{"formula": "Cmm2 V₂MoO₈(010)/I4₁/amd TiO₂(101) heterostructure, coincidence cell 2", "xc": "r2SCAN+rVV10 with HSE06 band edges", "valence band offset Ev(V₂MoO₈) − Ev(TiO₂) [eV]": 0.777, "conduction band offset Ec(V₂MoO₈) − Ec(TiO₂) [eV]": -0.868}
{"formula": "Pm-3m CsHgF3(100) on P63/mmc GaSe(0001)", "xc": "r2SCAN+rVV10 with HSE06 band edges", "valence band offset Ev(CsHgF₃) − Ev(GaSe) [eV]": -0.760, "conduction band offset Ec(CsHgF₃) − Ec(GaSe) [eV]": -0.223}